DFT results

* trigonal Al2NP [No. 156], (11-20) surface plane, 6.9 Å thin film: PBEsol surface energy per unit area 0.48 J m-2
* β-Si3N4 [P63/m], (0001) surface, 5.8 Å film: PET-OMat-S (machine-learned potential) surface energy per unit area 2.61 J m-2; vs observed: Si3N4 (phase not stated): mean surface energy = 1.8 J/m² (clean powder surface)
* trigonal LaYO3 [No. 156], (11-20) surface plane, 5.7 Å thin film: PBEsol surface energy per unit area 1.27 J m-2
* orthorhombic TiSi [No. 65], (100) surface plane, 5.5 Å thin film: LDA (VWN) (remark: doubtful: it includes the strain energy of another functional's geometry) surface energy per unit area 2.06 J m-2
* trigonal GaAlInP3 [No. 156], (11-20) surface plane, 4.0 Å thin film: r2SCAN+D3(BJ)-ATM surface energy per unit area 0.77 J m-2
* hexagonal TaAs [No. 187], (11-20) surface plane, 11.8 Å thin film: PBEsol surface energy per unit area 2.29 J m-2
* cubic AlSb [No. 216], (110) surface plane, 17.5 Å thin film: RPBE (remark: doubtful: it includes the strain energy of another functional's geometry) surface energy per unit area 0.48 J m-2
* tetragonal Co2B [No. 140], (101) surface plane, 4.8 Å thin film: PBE (remark: doubtful: it includes the strain energy of another functional's geometry) surface energy per unit area 2.90 J m-2
* PbCdS2 [R-3m], (10-10) surface, 3.5 Å film: SCAN (remark: doubtful: it includes the strain energy of another functional's geometry) surface energy per unit area 0.53 J m-2
* tetragonal NaS2 [No. 122], (110) surface plane, 10.3 Å thin film: optB88-vdW (remark: doubtful: it includes the strain energy of another functional's geometry) surface energy per unit area 0.48 J m-2
* CaMnO3 [Pnma], (100) surface, 5.4 Å film: MACE-MPA-0 (machine-learned potential) (remark: not the ground state) surface energy per unit area 0.94 J m-2
* marcasite-type RuSb2, (100) surface plane, 9.0 Å thin film: revPBE (remark: doubtful: it includes the strain energy of another functional's geometry) surface energy per unit area 1.47 J m-2
* rhombohedral ordered ZnS0.5Se0.5 [No. 160], (11-20) surface plane, 3.9 Å thin film: LDA (remark: doubtful: it includes the strain energy of another functional's geometry) surface energy per unit area 0.58 J m-2
* orthorhombic Au4Ag [No. 71], (001) surface plane, 7.4 Å thin film: PBE surface energy per unit area 0.89 J m-2
* orthorhombic NbW [No. 65], (100) surface plane, 9.6 Å thin film: PBE (remark: doubtful: it includes the strain energy of another functional's geometry) surface energy per unit area 3.33 J m-2
* CuCrS2 [R3m], (11-20) surface, 6.9 Å film: SevenNet-l3i5 (machine-learned potential) surface energy per unit area 0.50 J m-2